Within r2SCAN on HSE06 geometries, a Fe-for-Ti substitution in rutile (titanium dioxide) (charge -1, spin 5/2, about D2h symmetry) is found to have a net spin on all the Fe atoms of 4.15 electrons, a net spin on all the O atoms of 0.70 electrons and a net spin on all the Ti atoms of 0.15 electrons.

One Kr atom in amorphous Ta2O5 (at one cell's bottleneck, in a ring of 6 Ta and 6 O atoms, centred 1.97 Å from the nearest atom of the undisturbed glass, closest contact Kr to O 2.75 Å) was studied in PBE0-D3(BJ) on r2SCAN+rVV10 geometries (remark: not checked against measurements; a learned potential made the glass; bonds of the glass change), where its barrier to permeation (highest point of the easiest path through the glass, relative to the free gas) equals 2.23 eV and its barrier to diffusion (highest point of the easiest path through the glass, relative to the lowest site) equals 2.09 eV.

Within rev-vdW-DF2, an ordered monolayer of the phosphonic acid C6H2F5O3P (R-PO(OH)2 → RPO3H* + H*, R = pentafluorophenyl, H* on a surface anion) on unpassivated (110) face of rutile-structured SnO<sub>2</sub> (remark: this kind of calculation missed its lab check; sensitive to the slab's thickness; at one density or more, protons moved, so the layer isn't quite the equation's product) is found to have a packing density with the lowest energy per molecule (out of 1.86, 2.33 and 3.11) of 1.86 molecules/nm².

Within HSE06 ΔSCF on r2SCAN+rVV10 geometries, a Si atom (bonded to H and 3 N) of intact adsorbed SiH(NMe2)3 on hydroxylated m-ZrO<sub>2</sub>(-111) slab with 4.5 bridge-bonded OH per nm² of surface (coverage 0.75 per nm²) (remark: its lab check passed, but had no case like this; a bond of the surface opens) is found to have a core-level Si 2p3/2 binding energy (from the vacuum level of the adsorbate-free surface, calibrated to one measured line) of 106.51 eV.

Within DFT-HSE06, a Na-for-Be substitution in wurtzite beryllium oxide (remark: a lower state may be missing; not checked against measurements) is found to have a zero phonon line (electron capture at charge 0) of 8.47 eV, a relaxation energy (electron capture at charge 0) of 1.33 eV, a mean phonon energy (electron capture at charge 0) of 108 meV, a lower bound on the Huang Rhys factor (electron capture at charge 0) of 12.3, a classical barrier to nonradiative capture (electron capture at charge 0) of 9.58 eV and an emission peak if radiative (electron capture at charge 0) of 7.14 eV.

the polar Pca2₁ phase of Hf<sub>0.5</sub>Zr<sub>0.5</sub>O<sub>2</sub> with 3.12 cat.% Sr and compensating vacancies on 1.56% of O sites (clamped to the polar phase's (111) plane at 0% biaxial strain, in its own lowest orientation, one quasi-random Zr16Hf15SrO63 cell) was studied in DFT-PBEsol (remark: not checked against measurements), where its shortest edge of the pseudocubic cell equals 5.043 Å, its middle edge of the pseudocubic cell equals 5.079 Å and its longest edge of the pseudocubic cell equals 5.251 Å.

Within r2SCAN with semicore states, an O atom (bonded to 2 In and 1 Ga at 1.83 to 2.13 Å) in amorphous oxide of In and Ga in the atomic ratio 1:1 (defect-free, quenched sample 6) (remark: such values missed their lab check; a learned potential made the glass) is found to have a quadrupole coupling C_Q of ¹⁷O of 4.25 MHz.

Bi on Ta's site in TaB2 (P6/mmm) was studied in PBEsol on r2SCAN geometries (remark: not checked against measurements), where its solution energy (against bulk Bi and bulk Ta) equals 8.43 eV.

Within ωB97M-V/C-PCM//B3LYP-D4, the breaking of the Ga-N bond in a cluster model of GaN, GaCl<sub>2</sub>(H<sub>2</sub>O)-NHGa(OH)<sub>2</sub>(H<sub>2</sub>O), on reaction with HF<sub>2</sub>⁻ in the aqueous phase (3 further explicit waters, etchant at 1 mol/L, a path on which the metal first binds the new group) (remark: this method missed its lab check; includes the metal's uptake of water; the metal may hold too few waters; forms with a further bridge, which can be much lower, were left out) is found to have a Gibbs energy of the reactant complex relative to the separated reactants (25 °C) of -0.6 kJ/mol, a Gibbs energy of the first transition state relative to the separated reactants (Ga-F forms, 25 °C) of 14.7 kJ/mol, a Gibbs energy of the first intermediate relative to the separated reactants (with the bond whole and a new group other than water on the metal, 25 °C) of -18.6 kJ/mol, a Gibbs energy of the second transition state relative to the separated reactants (Ga-F forms and 2 H transfers, 25 °C) of -8.3 kJ/mol, a Gibbs energy of the second intermediate relative to the separated reactants (with the bond whole and a new group other than water on the metal, 25 °C) of -31.6 kJ/mol and a Gibbs energy of the third transition state relative to the separated reactants (Ga-N breaks, 25 °C) of 11.3 kJ/mol.

Ti-doped In<sub>2</sub>O<sub>3</sub> (Ia-3, 4.8×10²⁰ cm⁻³, 1.56% of In sites substituted) (periodic array of neutral dopants, site beside 6 O, at the undoped r2SCAN lattice, site symmetry 2, no spin-orbit coupling) was studied in LAK on r2SCAN geometries (remark: not checked against measurements; another form is close in energy, and other methods may prefer it), where its Fermi level above the conduction band edge (undoped host with as many electrons in rigid bands) equals 0.813 eV and its density of states at the Fermi level (undoped host with as many electrons in rigid bands) equals 1.1e+21 per eV per cm³.

The recoil ejection of WH from the surface of initially clean W(110) with 10.6 H atoms added per nm² (kick along the outward normal to the group WH as a whole with ligands that it shared with its neighbours, which has 10 W-W, 2 W-H and 2 H-W bonds to the surface and whose W lies 1.06 Å below the highest atom, 0.85 nm² cell at 0 K) was studied in PBEsol on r2SCAN geometries (remark: the same calculation in r2SCAN missed its lab check on differences between elements' cohesive energies), where its frozen-atom removal energy (to take neutral WH far away with every atom frozen) equals 11.93 eV.

Within HISS, aluminum vacancy (V_Al) in the vicinity of the Al<sub>2</sub>O<sub>3</sub>/Al<sub>0.25</sub>Ga<sub>0.75</sub>N(0001) interface (3.4 Å into the Al0.25Ga0.75N from interface 1, the Ga face, (0001), of Al0.25Ga0.75N against Al2O3, at a site bonded to 4 N) (remark: one site in one model; shallow levels aren't counted; the defect moves or rebonds away from this site; a broken-symmetry spin state) is found to have a stable charge with the Fermi level at the VBM of Al0.25Ga0.75N of 4 e and a stable charge with the Fermi level at the CBM of Al0.25Ga0.75N of -3 e.

A Si atom (bonded to 3 O at 1.65 to 1.66 Å and 1 Si at 2.42 Å; 1.4 Å from the defect's centre; 3.3 Å into the amorphous SiO2 from the interface) at an O vacancy (charge 0; 2.7 Å into the amorphous SiO2 from the interface) in a stack of amorphous SiO2 on monolayer MoS2 was studied in HSE06 ΔSCF on HSE06+D3(BJ) geometries (remark: atoms' shifts narrowly missed their lab check; one small model of the interface; the frozen core made Si's shifts 12% too large in test molecules), where its core-level Si 2p binding-energy shift (relative to the mean line inside the amorphous SiO2 without the defect) equals -0.71 eV.

Within PBEsol on r2SCAN geometries, a Ni-for-Nb substitution in niobium trialuminide (NbAl<sub>3</sub>) (#139) (remark: not checked against measurements) is found to have a solution energy (against bulk Ni and bulk Nb) of 1.34 eV.

the aqueous etch step in which OH⁻ breaks the Si-O bond of the Sn-silicate cluster SiF<sub>3</sub>-OSn(OH)<sub>3</sub> (3 further explicit waters, etchant at 1 mol/L, associative path) was studied in ωB97M-V/SMD//B3LYP-D4 (remark: this method missed its lab check; includes the metal's uptake of water; the metal may hold too few waters; forms with a further bridge, which can be much lower, were left out), where its Gibbs energy of the third intermediate relative to the separated reactants (adduct, 25 °C) equals -108.0 kJ/mol, its Gibbs energy of the fourth intermediate relative to the separated reactants (adduct, 25 °C) equals -104.8 kJ/mol, its Gibbs energy of the fifth transition state relative to the separated reactants (Si-O breaks, 25 °C) equals -81.7 kJ/mol and its Gibbs energy of the product complex relative to the separated reactants (25 °C) equals -106.6 kJ/mol.

An ordered monolayer of the sulfonic acid C8H18O3S (R-SO3H → RSO3* + ½ H2, R = octyl) on clean (110) facet of NiAl (4.33 molecules per nm², 1 per cell) was studied in r2SCAN+rVV10 on rev-vdW-DF2 geometries (remark: this kind of calculation missed its lab check; such changes were mostly too negative), where its change in work function on coating equals -1.52 eV.

W diffusion via vacancies in Mo<sub>3</sub>Al (#223) (on Mo's site, paired with a vacancy of Mo) was studied in PBEsol on r2SCAN geometries (remark: not checked against measurements; activation energies built on it missed their lab check), where its migration barrier (along [100]) equals 3.48 eV, its upper bound on the migration barrier (in all three dimensions) equals 3.61 eV and its top of the highest hop in which the guest moves (above the lowest guest-vacancy pair) equals 3.47 eV.

Within DD-RSH-CAM, Ca on Sr's site in cubic SrTiO3 (Pm-3m) (remark: the carriers may be the host's own; a charge may not be stable) is found to have a transition level above valence band (+2/0) of 1.19 eV and a transition level below conduction band (+2/0) of 3.08 eV.

C on O's site in MgO (Fm-3m) (net spin 0 μB at charge +6 and 1 μB at charge +5) was studied in DFT-HSE06 (remark: it has rearranged away from the named sites; one charge is never the lowest (negative U); an unsure charge correction; such values missed their lab check), where its relaxation energy (charge +6, from the geometry of charge +5) equals 2.24 eV, its Huang Rhys factor (charge +6, from the geometry of charge +5) equals 32, its effective phonon energy (charge +6, along the +6/+5 configuration coordinate) equals 66 meV, its relaxation energy (charge +5, from the geometry of charge +6) equals 2.14 eV, its Huang Rhys factor (charge +5, from the geometry of charge +6) equals 28 and its effective phonon energy (charge +5, along the +6/+5 configuration coordinate) equals 72 meV.

an Mg atom inserted into amorphous Si<sub>3</sub>N<sub>4</sub> (charge 0, mean over cells) was studied in DFT-r2SCAN (remark: a learned potential made the glass), where its Bader charge of Mg (at the transition state of migration) equals 1.71 e.

Within harmonic transition-state theory on RPBE//rev-vdW-DF2, cyclo[C(CH<sub>2</sub>CH<sub>3</sub>)(SiI<sub>3</sub>)CHCHCHCH]* decomposition to adsorbed ethylcyclopentadienyl and SiI<sub>3</sub>* over Co/Si-terminated CoSi<sub>2</sub>(110) (remark: the reactant is unbound in this method, so this means little) is found to have a log10 of the forward rate constant in s⁻¹ (200 °C) of -2.2, a log10 of the forward rate constant in s⁻¹ (300 °C) of 0.2 and a log10 of the forward rate constant in s⁻¹ (400 °C) of 1.9.

the reactant complex of the gas-phase protolysis W(NH2)3Br2 + NH3 → W(NH2)4Br + HBr (doublet) was studied in ωB97X-D3(BJ), where its H-Br distance (bond that the reaction forms) equals 2.76 Å and its H-Br Mayer bond order (bond that the reaction forms) equals 0.00.

Within DFT-HSE06, a substitutional Ni atom in carbon (C) (#227) (charge -1, spin 3/2, about Td symmetry, nucleus: Ni with 4 C at 1.77 Å, part of the defect and with the most spin) (remark: not checked against measurements) is found to have a quadrupole coupling eQVzz/h of ⁶¹Ni of 0.00 MHz.

a SH-treated Ga dangling bond (N3 back-bonded) near the SiO<sub>2</sub>/GaN interface on the polar faces (0.6 Å into the GaN from interface 1, the Ga face, (0001), of GaN against SiO2) was studied in DFT-r2SCAN (remark: one site in one model; one charge is only metastable; a lower structure may be missing; the passivant also bonds to other atoms; a nearby site is lower; a lower state of another sort isn't counted; its depth differs with its charge; the same calculation in HSE06 missed its lab check), where its transition level above valence band of GaN (+1/0) equals -0.20 eV.

Within PBEsol on HSE06 geometries, antisite Si on the C sublattice next to a F-for-C substitution in 4H-silicon carbide (4H polytype, charge 0, spin 1/2, on the quasi-cubic site of C and the quasi-cubic site of C, about C1 symmetry, nucleus: Si with 2 C at 1.88 to 1.91 Å and 2 Si at 2.21 to 2.45 Å, 3.21 Å from the atom with the most spin) (remark: the isotropic part lacks core polarization) is found to have an isotropic ²⁹Si hyperfine coupling a of -68.9 MHz and an axial ²⁹Si hyperfine coupling b (A∥ = a + 2b) of -3.25 MHz.

Within r2SCAN ΔSCF on HSE06 geometries, an O atom (bonded to 1 Si at 1.59 Å and 1 La at 2.25 Å with an angle of 143°; 3.7 Å from the defect's centre; 0.6 Å into the amorphous SiO2 from the SiO2/HfO2 interface nearest the channel's upper face) at an O vacancy with added H (charge +1; at the SiO2/HfO2 interface nearest the channel's upper face) in a stack of La-doped HfO<sub>2</sub>/SiO<sub>2</sub> bilayer on the Si(001) substrate (remark: atoms' shifts narrowly missed their lab check; one small model of the interface; includes a wider rearrangement of the stack; atoms move off their sites) is found to have a core-level O 1s binding-energy shift (relative to the same atom without the defect) of -2.03 eV.

An N atom (in C6H19AlN3; bonded to H, 2 C and Al; donating an H bond to O) of reacted Al(NMe2)3 (turned into C6H19AlN3 (with H from the slab, on Hf and O)) on amorphous HfO2 with 6.7 OH per nm² (coverage 0.84 per nm²) was studied in PBEsol ΔSCF on r2SCAN+rVV10 geometries (remark: not checked against measurements; one small patch, and a learned potential made the glass; other products may be lower), where its core-level N 1s binding-energy shift (relative to N bonded to 2 C and Al in gaseous Al(NMe2)3) equals 1.71 eV.

the reactant complex of the gas-phase protolysis Cu(P(CH3)3)(acac) + HCOOH → Cu(P(CH3)3)(HCOO) + Hacac (singlet; Hacac: acetylacetone (enol), acac: acetylacetonate) was studied in PBE0-D3(BJ)//ωB97X-D3(BJ) (remark: not checked against measurements), where its enthalpy at 298 K relative to the separated reactants equals -67.4 kJ/mol.

the gas-phase dissociation GeMe3(dmp) → GeMe3 + dmp (dmp: 3-dimethylaminopropyl) was studied in r2SCAN-D4//ωB97X-D3(BJ) (remark: not checked against measurements), where its bond dissociation energy at 0 K equals 3.03 eV.

The band of the rock of CH3 bonded to Si (the highest in wavenumber of 3 such; 2 modes per cell) at the reacting site after the step O-H* + SiMe3(NC4H8) → O-SiMe2(NC4H8)* + CH4 on amorphous SiO2 with 4.1 OH per nm² (1.5 nm² cell) was studied in r2SCAN+rVV10 (remark: not checked against measurements; one small patch, and a learned potential made the glass; the product may have lower forms), where its infrared intensity (per cell, field normal to the surface) equals 30 km/mol.

Interstitial N next to a vacancy of Al in Al2Ti (Cmmm) (vacancy on the 4j Al site, with the a axis shorter than b) was studied in PBEsol + defect scattering theory (remark: not checked against measurements), where its residual resistivity in the dilute limit (averaged over directions) equals 33.2 μΩ cm per at.%.

an N vacancy near the interface of pseudomorphic Al<sub>0.5</sub>Ga<sub>0.5</sub>N on GaN(0001) (1.6 Å into the GaN from interface 1, the Ga face, (0001), of GaN against Al0.5Ga0.5N, at a site bonded to 4 Ga) was studied in HISS (remark: one site in one model; the same calculation in HSE06 missed its lab check), where its transition level above valence band of GaN (+3/+1) equals 0.88 eV, its transition level above valence band of GaN (+1/0) equals 3.63 eV and its transition level above valence band of GaN (0/-1) equals 3.68 eV.